Compound; Symmetry; Theory; Remark; Highest-frequency Γ mode without LO–TO splitting [1/cm]
Na2NiSe2; Cmc21; DFT-r2SCAN; without LO-TO splitting; 285
tetragonal F4N2SrTh2; I4/mmm, no. 139; DFT-r2SCAN; without LO-TO splitting; 617
Na3Li(SO4)2; P-3m1; r2SCAN+rVV10; without LO-TO splitting; 1243
monoclinic Br3OW; C2/m, no. 12; r2SCAN+rVV10; without LO-TO splitting; 470
tetragonal C4N4Na2Pd; I-4, no. 82; DFT-HSE06; without LO-TO splitting; 2270
rhombohedral HgO2Pb; R-3m, no. 166; DFT-r2SCAN; without LO-TO splitting; 630
rhombohedral BrCl3Pb2; R3m, no. 160; r2SCAN+rVV10; without LO-TO splitting; 176
Lu8Os3O12F24; P-4m2; DFT-r2SCAN; without LO-TO splitting; 1035
CsClO2; Cmcm; r2SCAN+rVV10; without LO-TO splitting; 830
tetragonal BiO4Pa; P4/nmm, no. 129; DFT-r2SCAN; without LO-TO splitting; 613
Rb3TaO4; I-42m; DFT-r2SCAN; without LO-TO splitting; 828
SnSO4; Pnma; DFT-HSE06; without LO-TO splitting; 1271
rhombohedral BeF4Na2; R-3, no. 148; r2SCAN+rVV10; without LO-TO splitting; 885
orthorhombic CLiNS; Pnma, no. 62; r2SCAN+rVV10; without LO-TO splitting; 2102
rhombohedral Na3NbO4; R3m, no. 160; DFT-r2SCAN; without LO-TO splitting; 778
monoclinic Na2NbO6Sb; P2_1/c, no. 14; DFT-r2SCAN; without LO-TO splitting; 880
monoclinic O4RbTlW; C2/c, no. 15; DFT-r2SCAN; without LO-TO splitting; 934
tetragonal Cl4HgLi2; I-42m, no. 121; r2SCAN+rVV10; without LO-TO splitting; 369
LaAcF6; Pm-3; DFT-r2SCAN; without LO-TO splitting; 512
monoclinic NaOH·H2O; Cc, no. 9; DFT-r2SCAN; without LO-TO splitting; 3762
tetragonal CsCuMgS2; I-4m2, no. 119; DFT-r2SCAN; without LO-TO splitting; 353
cubic Ac2AlO6Sc; Fm-3m, no. 225; r2SCAN+rVV10; without LO-TO splitting; 769
PbO; Ibam; DFT-r2SCAN; without LO-TO splitting; 462
tetragonal AlF5K2; P4/mmm, no. 123; r2SCAN+rVV10; without LO-TO splitting; 641